[optB88-vdW] GeHf6C6Sn (R3m): volume = 17.3 Å³ per atom
[PET-MAD-S 1.6 (machine-learned potential)] tetragonal PbSnTe2 (P4/mmm, No. 123), -2.25% biaxial strain in the (001) plane, other dimensions held: energy relative to the unstrained cell = 12.42 meV/atom, mean in-plane stress, positive in tension = -2.812 GPa
[r2SCAN+SOC] Pd2Sb (Cmc21): formation energy = -0.44 eV per atom
[DFT-r2SCAN] monoclinic Ta2PdNiSi4 (Pm, No. 6): reflectance at 589 nm = 50.78 %, refractive index at 589 nm = 3.655, extinction coefficient at 589 nm = 2.834, refractive index at 193 nm = 2.086, extinction coefficient at 193 nm = 2.707
[r2SCANh] tetragonal ordered Mg0.25Cd0.25Zn0.5S (I-42m, No. 121), +2.25% biaxial strain in the (001) plane: calculated smallest direct gap = 3.069 eV
[DFT-PBEsol] trigonal Ti9In2GaN3 (P-3m1, No. 164): formation energy = -1.03 eV per atom
[DFT-PBEsol] monoclinic Ag2MnGaSe4 (C2, No. 5): lattice constant a = 8.237 Å, lattice constant b = 11.31 Å, lattice constant c = 5.825 Å, density = 5.678 g/cm³, mean distance to the nearest neighbour = 2.458 Å
[DFT-r2SCAN] monoclinic BaCaTiSe4 (P21/m, No. 11): mean electron effective mass = 1.33 electron masses